Calculated properties

Formula, Functional, Result
fourfold vacancy beside Sc in HfO2 at Δμ(O) = −1 eV, "VASP (PBEsol, Makov-Payne)", first-electron relaxation energy 1.07 eV; optical detrapping energy of the first captured electron 2.54 eV
"monovacancy in ZrO₂ (CN = 4 site, Δμ(O) = −1 eV)", "VASP (PBEsol, Makov-Payne)", first-electron relaxation energy 0.976 eV; optical detrapping energy of the first captured electron 2.40 eV; effective Hubbard U of the defect 0.334 eV; E_bind 0.000 eV